formula  space group  functional  bulk modulus [GPa]
AsFeO6ReSr  R3  PET-OMat-S (machine-learned potential)  70